First-principles data

[HSE06+D3(BJ)] C24H22N2O4 (space group P-1), at 1.5 GPa: calculated band gap Eg = 2.22 eV
[MN12-SX] Rb2CdZnF6 (space group Fm-3m): calculated band gap Eg = 5.52 eV
[DFT-PBEsol] Sc8Ge4TeSe3 (space group R-3m): calculated band gap Eg = 0.00 eV
[DFT (LDA)] ordered PuSe0.25S0.75 (space group Pm-3m), +0.8% (001) biaxial strain: calculated band gap Eg = 0.00 eV
[revTPSS] Ta4Mo3 (space group I4/mmm), -2% uniaxial strain along [100]: calculated band gap Eg = 0.00 eV
[DFT-HSE06] Rb2PbHfSe4 (space group P2/m): calculated band gap Eg = 1.24 eV
[HSE06@PBE] KCNO (space group Pbcm): calculated band gap Eg = 6.24 eV
[DFT-HSE06] Co2NiCu (space group P4mm): calculated band gap Eg = 0.00 eV